First-principles data

crystal	space group	functional	result
V12Al3C8	P63/mcm	HSE06	calculated VBM–CBM gap 0.0 eV
Li4Sc3Zr7Ir8Cu3Sn6Sb4	Pm	r²SCAN	D_calc 9.56 g/cm3; energy above the lowest-energy combination of other phases 29 meV atom⁻¹; crystal binding energy relative to isolated atoms 5.32 eV atom⁻¹; DOS at the Fermi level 0.04 per eV per atom